r²SCAN+rVV10 gives the band of the Si-H stretch of SiH bonded to two Si (one mode per cell) at the reacting site after the step H* + H* → H2(g) (with both atoms from the first of two neighbouring top atoms that aren't dimerised (SiH-H and SiH-H); each site atom also has an outer H) on Si(001)(2×1)-H (2.4 nm² supercell) (remark: the product may have lower forms) an average interatomic distance in the bonds that stretch of 1.492 Å and a Cartesian force constant of the bonded pair projected onto the bond axis of 16.2 eV/Å².

rev-vdW-DF2 predicts that the band of the O-H stretch of OH bonded to Hf (the 2nd highest in wavenumber of 3 such; one mode per cell) at the reacting site before the step Hf-O-H* + HfCl4 → Hf-O-HfCl3* + HCl (earlier: HfCl4 binds at O-H and loses Cl as HCl, then H2O replaces the grafted group's Cl with OH, releasing HCl (three times)) on alpha-cristobalite SiO2 (101) surface carrying 4.9 × 10¹⁴ single silanols/cm² (1.6 nm² supercell) has an average interatomic distance in the bonds that stretch of 0.969 Å.